## perovskite KMgF3 in Pm-3m
DFT-PBEsol results
PBEsol temperature derivative of pressure at constant volume and 300 K: 4.19 MPa/K